Calculated properties

## tetragonal Y₂InGa₂N₅ (I4mm)
r2SCAN results
density: 6.678 g/cm³
mean distance to the nearest neighbour: 2.092 Å
lattice constant a: 3.363 Å
lattice constant c: 22.07 Å
mean distance from the Y site to its 6 nearest neighbours: 2.383 Å

## tetragonal Rb₂TlLuCl₆ (P4/mmm)
r2SCAN results
density: 3.557 g/cm³
mean distance to the nearest neighbour: 2.838 Å
lattice constant a: 5.576 Å
lattice constant c: 11.46 Å
mean distance from the Lu site to its 2 nearest neighbours: 2.499 Å

## D022 TaAl3 (I4/mmm)
r2SCAN results
density: 6.959 g/cm³
mean distance to the nearest neighbour: 2.711 Å
lattice constant a: 3.834 Å
lattice constant c: 8.501 Å
mean distance from the Ta site to its 12 nearest neighbours: 2.812 Å
expt.: density = 6.92 g/cm³ (X-ray density), a = 3.84, c = 8.56 Å (DO22)

## orthorhombic V₄Au (Fmmm)
r2SCAN results
density: 9.399 g/cm³
mean distance to the nearest neighbour: 2.529 Å
lattice constant a: 3.175 Å
lattice constant b: 4.288 Å
lattice constant c: 20.80 Å
mean distance from the V site to its 14 nearest neighbours: 2.799 Å

## hexagonal Mn₃GeN₂ (P6₃/mmc)
r2SCAN results
density: 6.459 g/cm³
mean distance to the nearest neighbour: 2.186 Å
lattice constant a: 2.994 Å
lattice constant c: 17.58 Å
mean distance from the Mn site to its first shell of neighbours: 2.093 Å

## CdGe3Zn2O6 (Cmm2)
r2SCAN+rVV10 results
density: 5.400 g/cm³
mean distance to the nearest neighbour: 2.018 Å
lattice constant a: 5.263 Å
lattice constant b: 15.75 Å
mean distance from the Ge site to its 4 nearest neighbours: 2.029 Å

## cubic ZnN₂O₆ (Pa3̄), uniaxially strained by -0.8% along [110]
PBEsol results
density: 2.995 g/cm³
mean distance to the nearest neighbour: 1.353 Å
shortest distance from O to its first shell of neighbours: 1.258 Å
longest distance from O to its first shell of neighbours: 1.259 Å
mean transverse strain: 0.286 %

## triclinic C₄H₅NO₄Se (P1̄)
rVV10 results
density: 2.213 g/cm³
mean distance to the nearest neighbour: 1.253 Å
lattice constant a: 6.586 Å
lattice constant b: 7.480 Å
lattice constant c: 7.525 Å
mean distance from the Se site to its 2 nearest neighbours: 1.630 Å

## tetragonal Sn₈GePb₇ (P4̄)
r2SCAN results
density: 6.870 g/cm³
mean distance to the nearest neighbour: 2.849 Å
lattice constant a: 6.682 Å
lattice constant c: 13.39 Å
mean distance from the Pb site to its 4 nearest neighbours: 2.918 Å

## tetragonal ZrNi₄Zn₂Ge (P4/mmm)
r2SCAN results
density: 8.504 g/cm³
mean distance to the nearest neighbour: 2.519 Å
lattice constant a: 4.161 Å
lattice constant c: 5.971 Å
mean distance from the Zr site to its 14 nearest neighbours: 2.783 Å

## tetragonal IrPtCuAl₆ (P4mm)
r2SCAN results
density: 6.703 g/cm³
mean distance to the nearest neighbour: 2.533 Å
lattice constant a: 4.255 Å
lattice constant c: 8.384 Å
mean distance from the Ir site to its 10 nearest neighbours: 2.595 Å

## trigonal Ba₂CaSb₂ (P3̄m1)
PBEsol results
density: 4.708 g/cm³
mean distance to the nearest neighbour: 3.375 Å
lattice constant a: 5.616 Å
lattice constant c: 7.209 Å
mean distance from the Ca site to its 12 nearest neighbours: 3.719 Å

## rhombohedral TaTi₃O₈ (R3̄)
r2SCAN results
density: 6.318 g/cm³
mean distance to the nearest neighbour: 1.997 Å
lattice constant a: 6.901 Å
lattice constant c: 8.651 Å
mean distance from the Ti site to its 6 nearest neighbours: 2.012 Å

## tetragonal RuAg₂O₅ (I4mm)
r2SCAN+D3(BJ) results
density: 5.639 g/cm³
mean distance to the nearest neighbour: 1.892 Å
lattice constant a: 6.006 Å
lattice constant c: 6.480 Å
mean distance from the Ag site to its 4 nearest neighbours: 2.158 Å

## CrGa (P4/nmm)
r2SCAN results
density: 7.815 g/cm³
mean distance to the nearest neighbour: 2.511 Å
lattice constant a: 3.028 Å
lattice constant c: 5.640 Å
mean distance from the Ga site to its 14 nearest neighbours: 2.767 Å

## triclinic C₁₁H₂₀N₂Se₃ (P1)
rVV10 results
density: 1.859 g/cm³
mean distance to the nearest neighbour: 1.194 Å
lattice constant a: 6.229 Å
lattice constant b: 7.860 Å
lattice constant c: 8.274 Å
mean distance from the Se site to its first shell of neighbours: 1.838 Å

## tetragonal YOF (P4/nmm)
PBEsol results
density: 6.000 g/cm³
mean distance to the nearest neighbour: 2.268 Å
lattice constant a: 3.376 Å
lattice constant c: 6.016 Å
mean distance from the Y site to its 9 nearest neighbours: 2.376 Å
expt.: YOF (phase not stated): density = 5.18 g/cm³

## rhombohedral CsInS₂ (R3̄m)
HSE06 results
density: 4.809 g/cm³
mean distance to the nearest neighbour: 2.867 Å
lattice constant a: 3.957 Å
lattice constant c: 23.82 Å
mean distance from the In site to its 6 nearest neighbours: 2.675 Å

## trigonal Rb₂TcF₆ (P3̄m1)
r2SCAN results
density: 4.378 g/cm³
mean distance to the nearest neighbour: 2.158 Å
lattice constant a: 5.950 Å
lattice constant c: 4.736 Å
mean distance from the Rb site to its 12 nearest neighbours: 2.988 Å
expt.: a = 5.986, c = 4.798 Å (K2GeF6 type)

## cubic SrCaFeH₆ (F4̄3m)
HSE06 results
density: 3.373 g/cm³
mean distance to the nearest neighbour: 1.827 Å
lattice constant a: 7.201 Å
mean distance from the Fe site to its 6 nearest neighbours: 1.620 Å

## HfZr2Pt2NiAl3 (Cm)
r2SCAN results
density: 9.683 g/cm³
mean distance to the nearest neighbour: 2.614 Å
lattice constant a: 14.09 Å
lattice constant b: 7.075 Å
lattice constant c: 7.083 Å
β of the conventional cell: 120.1 °

## NbZrAl4 (F-43m)
r2SCAN results
density: 4.872 g/cm³
mean distance to the nearest neighbour: 2.749 Å
lattice constant a: 7.357 Å
mean distance from the Nb site to its 16 nearest neighbours: 3.084 Å

## Ta3W2Nb (Cmmm)
PBEsol results
density: 16.47 g/cm³
mean distance to the nearest neighbour: 2.783 Å
lattice constant a: 4.564 Å
lattice constant b: 13.70 Å
lattice constant c: 6.471 Å
mean distance from the Nb site to its 8 nearest neighbours: 2.817 Å

## trigonal InB₂N₂Sb (P3m1)
r2SCAN+rVV10 results
density: 5.521 g/cm³
mean distance to the nearest neighbour: 1.775 Å
lattice constant a: 2.916 Å
lattice constant c: 11.69 Å
mean distance from the B site to its first shell of neighbours: 1.589 Å

## tetragonal HoAs₂O₄I (P4/mmm)
PBEsol results
density: 6.984 g/cm³
mean distance to the nearest neighbour: 2.243 Å
lattice constant a: 3.669 Å
lattice constant c: 8.933 Å
mean distance from the As site to its 4 nearest neighbours: 2.043 Å

## alpha-O (C2/m), uniaxially strained by -1% along [010]
HSE06+D3 results
density: 1.414 g/cm³
shortest distance from O to its first shell of neighbours: 1.209 Å
longest distance from O to its first shell of neighbours: 1.209 Å
mean transverse strain: 0.223 %
expt.: unstrained O2 (α, C2/m): density = 1.53 g/cm³ (crystallographic)

## orthorhombic W₄VB₆ (Cmmm)
r2SCAN results
density: 13.25 g/cm³
mean distance to the nearest neighbour: 2.024 Å
lattice constant a: 3.063 Å
lattice constant b: 22.25 Å
lattice constant c: 3.131 Å
mean distance from the W site to its 7 nearest neighbours: 2.343 Å

## orthorhombic Cu₃Co₄Ni₅ (Pmm2)
PBEsol results
density: 9.373 g/cm³
mean distance to the nearest neighbour: 2.447 Å
lattice constant a: 3.456 Å
lattice constant b: 3.508 Å
lattice constant c: 10.52 Å
mean distance from the Cu site to its 12 nearest neighbours: 2.468 Å

## tetragonal Nb₂FeIr₂CoAl₂ (P4̄m2)
PBEsol results
density: 10.94 g/cm³
mean distance to the nearest neighbour: 2.624 Å
lattice constant a: 4.301 Å
lattice constant c: 6.063 Å
mean distance from the Nb site to its 8 nearest neighbours: 2.631 Å

## triclinic BeCu₂SiTeSe₃ (P1)
PBEsol results
density: 5.321 g/cm³
mean distance to the nearest neighbour: 2.309 Å
lattice constant a: 5.522 Å
lattice constant b: 5.560 Å
lattice constant c: 6.613 Å
mean distance from the Cu site to its 4 nearest neighbours: 2.427 Å

## rhombohedral CuGeBiSe (R3m)
r2SCAN results
density: 6.834 g/cm³
mean distance to the nearest neighbour: 2.495 Å
lattice constant a: 4.178 Å
lattice constant c: 20.45 Å
mean distance from the Bi site to its 4 nearest neighbours: 2.741 Å

## K3AsP2 (C2/c)
r2SCAN results
density: 2.129 g/cm³
mean distance to the nearest neighbour: 2.746 Å
lattice constant a: 9.730 Å
lattice constant b: 9.757 Å
lattice constant c: 9.029 Å
β of the conventional cell: 112.3 °